DFT results

Q: What does rev-vdW-DF2//r2SCAN+rVV10 give for BuPO3H2 adsorbed on Si0.5Ge0.5(100)-(2×1), with one H on each dimer atom (coverage 0.41 per nm², reacted: split into C4H10PO3 (on Si) and H (on Ge), 1 O-H bond opened) (remark: not checked against measurements; one random arrangement of the alloy; other products may be lower)?
A: The reactive adsorption energy from the gas (negative if exothermic) is -1.04 eV.

Task: estimate the B2GP-PLYP-D3(BJ)//ωB97X-D3(BJ) result for gaseous TaO(OH)3 (name: trihydroxooxotantalum) (remark: not checked against measurements).
Answer: vertical ionization energy 11.80 eV and adiabatic ionization energy 10.25 eV

Q: What does RPBE + harmonic transition-state theory on rescaled r2SCAN geometries and vibrations give for $\mathrm{F_{i}}$ migration in Rh (Fm-3m) (HF and H$_{2}$ partial pressures of 1 bar each, dilute-solution approximation, compound formation neglected) (remark: not checked against measurements)?
A: The log10 of the permeability in atoms/(m s) (100 °C) is -67.2, the log10 of the permeability in atoms/(m s) (400 °C) is -29.5 and the log10 of the permeability in atoms/(m s) (800 °C) is -12.0.

Q: What does HSE06 ΔSCF on r2SCAN+rVV10 geometries give for a C atom (in C6H18N3Ti; bonded to 3 H and N; one of 6 alike) of the adsorbed product of the step Si-H* + Ti(NMe2)4 → Si-Ti(NMe2)3* + HNMe2 on Si(100)-(2×1), with one H on each dimer atom (coverage 0.85 per nm²) (remark: not checked against measurements; the product may have lower forms)?
A: The core-level C 1s binding-energy shift (relative to C bonded to 3 H and N in gaseous Ti(NMe2)4) is 0.03 eV.

Q: What does vdW-DF2 give for SiMe2(NMe2)2 adsorbed on Co(0001), with a full layer of H in fcc hollows (molecular adsorption, coverage 1.19 nm⁻²) (remark: not checked against measurements; at best metastable, as a reacted form is lower in r2SCAN+rVV10)?
A: The adsorption energy (negative if bound) is -0.58 eV.

Q: What does rev-vdW-DF2 with HSE06 band edges give for interstitial Pt in Si2ON2 (Cmc21) (with the pure elements as reservoirs) (remark: a lower state may be missing; not checked against measurements)?
A: The formation energy with Fermi level in mid gap is 4.09 eV and the most stable charge with Fermi level in mid gap is 0.00 e.

Task: estimate the optB88-vdW//rev-vdW-DF2 result for the reaction Ru(acac)2(CO)2* + H* → Ru(acac)(CO)2* + Hacac* on Ru(10-15) (Hacac: acetylacetone (enol), acac: acetylacetonate) (remark: the same calculation in rev-vdW-DF2 missed its lab check; a lower path, on which other bonds change too, may exist; only an estimate, as no saddle converged).
Answer: activation barrier from the separately adsorbed reactants 0.70 eV

Q: What does optB88-vdW//rev-vdW-DF2 give for Ir(cyclo-CCHCHCHCH)(CO)$_{2}$* → Ir(CO)$_{2}$* + cyclo-CCHCHCHCH* on Ir(111) (remark: this method puts whole depositions too far uphill)?
A: The reaction energy (each species adsorbed separately) is 0.72 eV.

Q: What does r2SCAN+rVV10 give for a top Al atom (originally bonded to 5 F) carrying 1 HCOO (the surface has 1 F fewer) on α-AlF3(01-12) at its fivefold site (1.92 nm² cell)?
A: The Bader charge of the Al atom is 2.66 e, the total Bader charge of the ligands is -0.84 e, the outward displacement of the Al atom is 0.18 Å, the length of the Al atom's shortest bond to the surface is 1.79 Å and the number of the Al atom's remaining bonds to the surface is 5.

Q: What does r2SCAN on r2SCAN+rVV10 geometries give for a free-standing ZrO$_{2}$ slab (parent phase: monoclinic P21/c, orientation: (100), cation layers: 6) (surface oxygen replaced by chlorine (2 Cl per O), 1 O exchanged per side per 28 Å²) (remark: not checked against measurements)?
A: The surface energy (mean of both faces, relative to the crystal and free HCl and H2O at 0 K) is 0.93 J/m², the energy relative to the bulk monoclinic (P21/c) phase and free HCl and H2O at 0 K is 269.2 meV per cation, the energy change from the bare film (per O replaced by 2 Cl, taking up HCl and giving off H2O, negative if favorable) is -1.377 eV and the magnitude of the difference between its faces' vacuum levels is 0.00 eV.

Q: What does CCSD(T)//ωB97X-D3(BJ) give for the gas-phase dissociation ReOCl → ReO + Cl (remark: not checked against measurements; some of this molecule's thresholds have a large triples correction; a ground state's spin is unsure; lacks the spin-orbit correction)?
A: The bond dissociation energy at 0 K is 4.54 eV.

Q: What does r2SCAN+rVV10 give for H$_{2}$S adsorption on hydroxylated hexagonal La$_{2}$O$_{3}$(0001), OH coverage 10.0 nm⁻² (molecular adsorption, coverage 0.83 nm⁻²) (remark: one of several forms of this termination; the surface is metastable, as it has a lower form; at best metastable, as a reacted form is lower in r2SCAN+rVV10)?
A: The net Bader charge on the adsorbate is -0.06 e and the vacuum level shift on adsorption is 0.41 eV.